At the LC-ωPBE-D3(BJ)/SMD//B3LYP-D4 level, the aqueous cleavage of the Si-O bond of Si(OH)F2-OSi(OH)3 (a cluster model of SiO2) by water (helped by H3PO4) (3 further explicit waters, etchant at 1 mol/L, associative path) (remark: this method missed its lab check) shows a relative free energy ΔG of the adduct INT3 at 25 °C with the separated reactants as reference of 37.3 kJ/mol.